First-principles data

MgSnC2O6 [R-3], neutral tin vacancy (VSn), 40 atoms per supercell, pure elements as reference
functional: TM
remark: doubtful: it includes the strain energy of another functional's geometry
formation enthalpy: 2.7 eV

BaAu2AgGa [I-4m2]
functional: PBEsol
average DOS within approximately ±0.4 eV of the Fermi level: 0.411 states/eV per atom

BaMgAg2In [I-4m2], (100) face, slab thickness = 6.8 Å
functional: PBEsol
computed bandgap energy: 0.0 eV

Zn12In [I4/mmm]
functional: r²SCAN
unit-cell parameter a: 8.925 Å
c-axis lattice parameter: 5.092 Å

Heusler TiCu2In [Fm-3m], neutral titanium antisite on the indium site (TiIn), 32 atoms/cell
functional: r²SCAN
average outward movement of the atoms coordinating the defect site: -0.063 Å
maximum atomic displacement in the host lattice: 0.063 Å

KCuH2 [I-42d], Mg substituting for Cu, 1 in 8
functional: PBEsol
remark: doubtful: the moment doesn't fit the electron count, so bands are partly filled on this k-mesh
computed largest energy gap near the Fermi level: 1.835 eV
computed E_LUMO − E_HOMO: 0.000 eV

VSn2Se6 [R-3]
functional: r2SCAN+D3(BJ)
remark: doubtful: the cells may differ in a second way, such as a distortion that only some of them made, so their differences needn't come from the stated change
average DOS within approximately ±0.2 eV of the Fermi level: 0.432 states/eV per atom

Sc2TiO5 [Cmcm], (001) surface, 10.0 Å film
functional: r2SCAN+D3(BJ)
conduction band minimum below the vacuum level: 3.8 eV